Within r²SCAN+SOC, the (100) facet of MoTi4C4 (No. 87) (6.8 Å thick) is found to have a density of states within about 0.2 eV of the Fermi level of 0.462 states/eV per atom.